First-principles data

We ran DFT (PBEsol) on Zr-alloyed SrTiO3 perovskite with 1 Zr on the Ti sublattice per 4 formula units (P1 phase, (111) thin film with +2% in-plane biaxial strain, axes apc ≤ bpc ≤ cpc) (remark: the same calculation in PBEsol on the r2SCAN+rVV10 structure missed its lab check; for one orientation of the dopants) and found that its high-frequency dielectric constant along a is 5.46, its ε∞ along b is 5.51 and its ε^∞_cc is 5.37. We ran r2SCAN+rVV10 on a rutile cell of 8 TiO2 formula units with 1 Ti replaced with Al and 1 H inserted interstitially (IrO2-clamped (110) epitaxial film, most stable arrangement identified, space group P1, ideal rutile axis convention with a ≤ b) (remark: not checked against measurements; undoped rutile TiO2 comes out much too soft; includes local shifts around the defects) and found that its average a-axis polar displacement of titanium atoms is 0.013 Å, its mean Ti polar displacement ⟨ub⟩ is 0.021 Å and its site-averaged Ti polar displacement δc is 0.188 Å. When a surface Si atom (bonded to 3 N, and to Cl of the adsorbate; 0.3 Å below the adsorbate-free surface's top heavy atom) beside intact adsorbed SiMe3Cl on bare β-Si3N4(0001) (coverage 0.67 per nm²) is calculated with r2SCAN on r2SCAN+rVV10 geometries (remark: the surface is metastable, as it has a lower form; at best metastable, as a reacted form is lower), the initial-state Bader charge of Si (no core hole) is 2.99 e and the final-state Bader charge of Si, including the core-hole charge is 2.79 e. We ran rev-vdW-DF2 on Cl-for-S substitution in a suspended 2H Janus MoSSe monolayer and found that its ground-state charge for electron chemical potential at midgap is 1 e. We ran transition-state theory on r2SCAN+rVV10 (no better than guessing on published processes) on the initial uptake of MoCl5 after the inhibitor pyridine (100 Pa; a layer with a one-molecule gap in each cell wherever it stays) on bare Mo(110) vs. AlN(0001) with every outermost Al atom capped, NH2:NH3 = 3:1 (precursor pressure of 10 Pa) (remark: this method missed its lab check on sticking probabilities; first steps on ideal surfaces, not a film's selectivity; this approach missed its lab check on selectivity; uptake on AlN may be too low; uptake on Mo(110) may be too high) and found that its log10 of the ratio of the uptake rate on Mo(110) to that on AlN at 250 °C is 3.2, its log10 of the ratio of the uptake rate on Mo(110) to that on AlN at 400 °C is 3.6 and its log10 of the ratio of the uptake rate on Mo(110) to that on AlN at 550 °C is 3.7. We ran hybrid DFT (HSE06) on a threefold-coordinated Ga with a dangling bond, bonded to two As and one O, near the interface of Al2O3 on the Ga-terminated GaAs(001) surface (0.8 Å into the GaAs from interface 1, the upper cation-terminated (001) face of GaAs against Al2O3, total charge +1, reaction: Ga-H + H in a bond of the channel → bare Ga + H2) (remark: one path at one site in one model; the bonds that change differ from those named; not checked against measurements) and found that its activated-complex energy relative to an isolated uncharged dangling bond, H2 in vacuum and a hole at the GaAs valence-band top is 0.34 eV and its energy of the final state with respect to the bare neutral dangling bond, a free H2 molecule and a hole at the GaAs valence band maximum is -0.78 eV. We ran ωB97M-V/C-PCM//B3LYP-D4 with no outer waters on the aqueous equilibrium [InF2(H2O)4]⁺ + F⁻ ⇌ [InF3(H2O)4] (remark: the same calculation in ωB97M-V/SMD missed its lab check; a structure keeps a stray imaginary mode) and found that its base-10 logarithm of the binding constant K at 25 °C is 17.2. When the gas-phase dissociative electron attachment e⁻ + ZrCl(OEt) → Zr(OEt)⁻ + Cl is calculated with CCSD(T)//ωB97X-D3(BJ) (remark: not checked against measurements; a ground state's spin is unsure), the thermodynamic energy threshold E_thr at 0 K is 4.65 eV. We ran PBE0-D3(BJ)//ωB97X-D3(BJ) on the gas-phase electron-impact dissociative ionization e + CF3OCH3 → CF3OCH2⁺ + H + 2e (parent molecule: methyl trifluoromethyl ether) and found that its thermodynamic energy threshold E_thr at 0 K is 12.30 eV. We ran a collision-limit estimate on ωB97M-V//PBE0-D3(BJ) on the gas-phase reaction ZnMe(SMe) → ZnMe + SMe (remark: not checked against measurements) and found that its maximum possible log10 k∞ at 200 °C, k∞ in s⁻¹ is -18.8, its maximum possible log10 k∞ at 300 °C, k∞ in s⁻¹ is -12.5 and its maximum possible log10 k∞ at 400 °C, k∞ in s⁻¹ is -8.0. When an oxygen interstitial defect in 4H-SiC [P6_3mc] (spin-polarized, total moment 1 μB at charge state -1 and 0 μB at charge state -2, not the lowest-energy structure but a metastable one at charge state -1) is calculated with DD-r2SCAN + one-dimensional multiphonon theory with HSE06 coupling (remark: one charge is never the lowest (negative U); the carrier changes its orbital on the way; from an extrapolated curve; near or past the s-wave limit, so it only shows fast capture; such values missed their lab check badly, and real capture can be far faster), the direct nonradiative multiphonon hole capture cross section at T = 300 K, initial charge state -2 is 1.3e-13 cm². We ran DFT (r2SCAN) on SiO2 [P3_121] (α-quartz phase, strained along the (10-10) normal, zero transverse strain) and found that its longitudinal stiffness coefficient in the linear elastic regime is 79.0 GPa. When m-phase Hf0.5Zr0.5O2 (P21/c), uncompensated V_O site fraction 1.56% (in-plane cell vectors of the polar phase's (001) plane scaled by 0% biaxial strain, own orientation of lowest energy, one special quasi-random Hf16Zr16O63 cell) is calculated with HSE06 on r2SCAN+rVV10 geometries (remark: not checked against measurements), the calculated band gap (counting any defect levels) is 2.38 eV. When polar orthorhombic Hf0.5Zr0.5O2 with Ce substituting for 6.25% of the cations ((001) film with εxx = εyy = -3% in the film plane, one quasirandom Hf15Zr15Ce2O64 supercell, monodomain, index 1 for the long axis, index 3 for the polarization direction relative to fluorite) is calculated with DFT (PBEsol) (remark: not checked against measurements), the e31 is -0.53 C/m2, the e32 is -1.74 C/m2, the e15 is 0.09 C/m2 and the e24 is 0.94 C/m2. When the surface reaction Ir(C2H5)F5_ads → Ir(C2H4)F5_ads + H_ads on IrAl(110), Al/Ir termination is calculated with optB88-vdW//rev-vdW-DF2 (remark: the same calculation in rev-vdW-DF2 missed its lab check; the path may rise further; only an estimate, as no saddle converged; further bonds break past the saddle), the intrinsic activation energy of the surface step, from the adsorbed reactant is 0.16 eV. We ran ωB97M-V//ωB97X-D3(BJ) on the gas-phase dissociative ionization e⁻ + SiFCl → SiCl⁺ + F + 2 e⁻ (remark: not checked against measurements) and found that its thermodynamic energy threshold E_thr at 0 K is 13.53 eV. We ran rev-vdW-DF2 on Si-terminated CoSi2(111) with one Co atom 3.8 Å below the surface replaced by F (F moves off-site on relaxation) (remark: this method missed its lab check on pure metals; the thin clean slab is slightly more stable with its upper planes slid) and found that its formation energy of substitutional F on the Co site, with μ_F from gas-phase HF − ½ H2 and μ_Co from ferromagnetic bulk Co is 2.60 eV. When hafnium-doped wurtzite Zn0.67Mg0.33O (4.17% of the cation sites) with 4.17% compensating cation vacancies (zero external stress, random alloy modelled by one Zn28Mg16Hf2O48 SQS) is calculated with r2SCAN+rVV10, the average effective coordination number of O is 3.9 and the d_mean(O), bond length is 1.974 Å. We ran PBE0-D3(BJ) on r2SCAN+rVV10 geometries on the reaction Si-O + CH3OH → Si-OCH3 + H-O of one molecule with one Si-O bond in low-k organosilicate glass (SiCOH) with a 2:3 CH3:Si ratio (Si27C18O45H54 supercell) (for one representative 1.62 Å Si–O bond, attacked Si coordinated by 4 O, leaving O by 2 Si, Si–O–Si angle 145°) (remark: not checked against measurements; the glass is a bond-switching model) and found that its pre-reaction complex (PRC) formation energy from the free gas molecule and the empty glass host is -0.49 eV. When SiH3SiH2 adsorbed on the Ir(111) surface precovered with 11.6 × 10^14 F atoms/cm² (in-plane cell area 1.03 nm²) is calculated with rev-vdW-DF2 (remark: a bond is so stretched that an adsorbate may be little more than its pieces), the minimum bond length from adsorbed-species silicon to surface iridium is 2.37 Å, the minimum bond length from adsorbed-species hydrogen to surface iridium is 1.64 Å, the longest Si-H bond length in the adsorbate is 1.65 Å and the Si–Si bond length in the adsorbate is 2.34 Å. When the O atom (of those within 4 Å) whose 1s level changes most at an O vacancy holding one H (charge -1; with two electrons trapped on metals) in amorphous InGaO_x (In/Ga = 3/1) is calculated with r2SCAN ΔSCF (remark: not checked against measurements; a learned potential made the glass; without the cell's charged background, about 0.2 eV higher per unit of positive charge; most sites may ionize in a larger cell; some sites include a lasting rearrangement of the glass; most sites are probably less stable than at charge +1), the mean O 1s binding energy of 9 sites minus that of all O atoms in the defect-free film is -0.26 eV, the minimum ΔEB(O 1s) over 9 sites, referenced to the mean for O in the defect-free film is -0.87 eV, the maximum ΔEB(O 1s) over 9 sites, referenced to the mean for O in the defect-free film is 0.47 eV, the O 1s XPS binding energy shift from the oxygen average of the defect-free film, mean of the 4 sites coordinated to 2 In and 1 Ga is -0.08 eV and the site-averaged O 1s CLS in 3-fold indium coordination (4 sites, site BE minus mean O BE in the defect-free film) is -0.54 eV. When the surface reaction WO(OH)_ads → WO2_ads + H_ads on single-crystal W(110) is calculated with rev-vdW-DF2 (remark: this method puts whole depositions too far uphill), the surface reaction energy ΔE, each adsorbate in its own cell is -0.73 eV. We ran r2SCAN-D4//ωB97X-D3(BJ) on the gas-phase reaction Hf(CH3O)3Cp + C6H5OH → Hf(OC6H5)(CH3O)2Cp + CH3OH (second reactant: a molecular model of a phenolic hydroxyl; surface modeled: an oxidised carbon mask, or a resist) (remark: not checked against measurements; the saddle lies below the separated products) and found that its activation enthalpy at 298 K relative to the separated reactants on the singlet surface is -26.9 kJ/mol. When gaseous HfCl2 (name: hafnium dichloride) is calculated with ωB97M-V without VV10//ωB97X-D3(BJ) (remark: not checked against measurements), the rotationally averaged electronic polarisability in the static limit is 12.6 Å³. When Ag at the Mo/TiN coincidence phase boundary, (110) plane of Mo against the Ti-terminated (111) plane of TiN (most favorable segregation site, 1 solute per 0.98 nm², supercell with 14:13 surface cells, rotation angle 0.8°, in-plane strains in TiN of 0.2% and -2.7%) is calculated with DFT (r2SCAN) (remark: an idealized interface, with no sites tried inside the TiN), the solute-to-nearest-Ti distance for the Ag solute is 2.67 Å, the solute-to-nearest-Mo distance for the Ag solute is 2.77 Å, the solute-to-nearest-N distance for the Ag solute is 3.43 Å, the atoms-in-molecules (AIM) charge of the Ag solute atom is -0.87 e, the Hirshfeld-partitioned magnetic moment of solute Ag is 0.00 Bohr magnetons and the atomic volume of the Ag solute (Voronoi) is 16.9 Å³. We ran DFT (r2SCAN) on interstitial chlorine in amorphous gallium zinc oxide (Ga:Zn = 1:2) (at a site where it rests at charge -1 as a chloride ion, with Cl bonded to Zn at 2.23 Å, Zn at 2.55 Å, Zn at 2.76 Å, Zn at 2.85 Å, Fermi level at the conduction band minimum, against ½Cl2) (remark: a learned potential made the glass; not checked against measurements; one site in one model) and found that its energy of formation for charge state -1 is -0.55 eV. When adsorbed SiH2F2 on the Ni-terminated (100) surface of δ-Ni2Si (axis convention b < a < c) is calculated with rev-vdW-DF2 (remark: this method missed its lab check on binding energies), the adsorption Gibbs free energy ΔG_ads(T, p) at T = 200 °C and p = 10 Pa, harmonic approximation is -0.55 eV, the adsorption Gibbs free energy ΔG_ads(T, p) at T = 300 °C and p = 10 Pa, harmonic approximation is -0.30 eV and the adsorption Gibbs free energy ΔG_ads(T, p) at T = 400 °C and p = 10 Pa, harmonic approximation is -0.05 eV. When a Cl atom (in Cl2Si; bonded to Si, and to Ru of the surface) of reacted SiCl4 (split into Cl2Si (on O and Ru) and 2 × Cl (on Ru)) on Ru(0001) surface with a 1/4 ML p(2×2) oxygen adlayer in hcp hollow sites (adsorption density 0.99 nm⁻²) is calculated with r2SCAN on r2SCAN+rVV10 geometries (remark: other products may be lower), the initial-state Bader charge of Cl (no core hole) is -0.65 e, the final-state Bader charge of Cl, including the core-hole charge is -0.06 e and the change in adsorbate Bader electron population from the ground state to the core-hole state (overestimates electron transfer) is 0.67. When sulfur substituting for oxygen in ZnGaInO4 [P2/m] (cation-ordered model, O sublattice site surrounded by 2 Ga + 2 Zn at 1.99 Å on average, spin moment 1 μB at charge +3 and 0 μB at charge +2, higher-energy local minimum at charge +3) is calculated with r2SCAN + one-dimensional multiphonon theory with HSE06 coupling (remark: one charge is never the lowest (negative U); an unsure charge correction; one charge would lose its carrier to a band; other routes probably dominate; such values missed their lab check badly, and real capture can be far faster), the direct multiphonon electron capture cross-section at 300 K, charge state +3 is 1.2e-24 cm². We ran harmonic transition-state theory on RPBE//rev-vdW-DF2 on CH2NH2(a) → CHNH2(a) + H(a) on the Al-terminated (110) face of Al3Ti and found that its 200 °C forward rate constant, log10(k/s⁻¹) is 0.9, its 300 °C forward rate constant, log10(k/s⁻¹) is 3.0, its 400 °C forward rate constant, log10(k/s⁻¹) is 4.4 and its log10 of the reverse rate coefficient in s⁻¹ per surface site at 300 °C, for unit coverages of the reacting species is 10.9. We ran r2SCAN+rVV10 on free-standing phosphorene monolayer with Bi at one P site and found that its ground-state charge for electron chemical potential at midgap is 0.00 e. When individual Re atom on free-standing graphene with a pore-6 defect (six atoms of one ring removed), its 6 edge atoms each decorated with a single H is calculated with RPBE on r2SCAN+rVV10 geometries (remark: the same calculation in r2SCAN+rVV10 missed its lab check; a second code binds it more weakly; a lower state that displaces an atom of the sheet isn't counted), the binding strength at the deepest site, measured from the isolated atom (positive if bound) is 0.05 eV.